Computed values

| Crystal | Symmetry | Method | Hole mass (along [111]) [m_e] | Hole mass (at 19° from [10−1]) [m_e] |
|---|---|---|---|---|
| C16H19BrO3 | P-1 | r2SCAN+rVV10 | 4.3 | 34 |